Calculated properties

orthorhombic SrCu₃O₄ (#65), -1% [010] uniaxial strain; MACE-MPA-0 (machine-learned potential); ΔE vs. the undeformed cell: 0.979 meV per atom; σ_uniaxial (tensile > 0): -2.263 GPa
orthorhombic Ga₂Al₃P₄As (#44), +2.4% isotropic strain within the (010) plane; DFT (PBEsol); ΔE vs. the undeformed cell: 12.65 meV per atom; mean biaxial stress (tension positive): 3.967 GPa
trigonal Pb₅SnS₅Se (#156), +1.2% isotropic strain within the (0001) plane; DFT (PBEsol); ΔE vs. the undeformed cell: 1.825 meV per atom; mean biaxial stress (tension positive): 0.936 GPa
CaZrN2 (R-3m), -0.5% biaxial strain in the (0001) plane; DFT (PBEsol); ΔE vs. the undeformed cell: 0.911 meV per atom; mean biaxial stress (tension positive): -2.198 GPa
HfZrSi2O8 (I-4), -1.2% biaxial strain in the (001) plane; r2SCAN meta-GGA; ΔE vs. the undeformed cell: 4.625 meV per atom; mean biaxial stress (tension positive): -6.386 GPa
rhombohedral Pb₂CdSn₂S₅ (#166), -0.75% isotropic strain within the (0001) plane; PET-MAD-S 1.6 (machine-learned potential); ΔE vs. the undeformed cell: 0.692 meV per atom; mean biaxial stress (tension positive): -0.602 GPa
CsNaPdH2 (I4mm), -0.75% biaxial strain in the (001) plane; r2SCAN+D3(BJ)-ATM; ΔE vs. the undeformed cell: 0.306 meV per atom; mean biaxial stress (tension positive): -0.303 GPa
monoclinic CaClI (#12), -1.5% [001] uniaxial strain; r2SCAN+D3(BJ); ΔE vs. the undeformed cell: 0.783 meV per atom; σ_uniaxial (tensile > 0): -0.488 GPa